Calculations on GaNTi$_2$ [No. 166] with r2SCAN yield a volume of 12.9 Å³/atom. Calculations on MnNi$_4$Sc [No. 216] with HSE03 yield a volume of 13.0 Å³/atom. With MS2, we obtain for Al$_3$CuSn$_2$Y$_3$ [No. 189] a volume of 21.6 Å³/atom. With MACE-MPA-0 (machine-learned potential), we obtain for AcAlK$_2$Se$_4$ [No. 10] a volume of 30.1 Å³/atom. Calculations on LuO$_7$Si$_2$Y [No. 5] with HSE06 yield a volume of 12.8 Å³/atom. With r2SCAN, we obtain for Mo$_5$W$_3$ [No. 123] a volume of 15.7 Å³/atom. With AM05, we obtain for Ni$_4$PdPt [No. 216] a volume of 11.8 Å³/atom. With HSE12, we obtain for AgAu$_6$Cd [No. 65] a volume of 17.8 Å³/atom.